DFT results

Cl-covered Si(001)-2×1, reaction BH3(g) + Cl* → BH2* + HCl(g) (exchange with a surface group; the two bonds swap partners) at a surface Ge atom next to Ge, 2.36 nm² cell by RPBE//r2SCAN+rVV10 (remark: not checked against measurements) → reaction energy (from the separated reactants to the separated products) 0.35 eV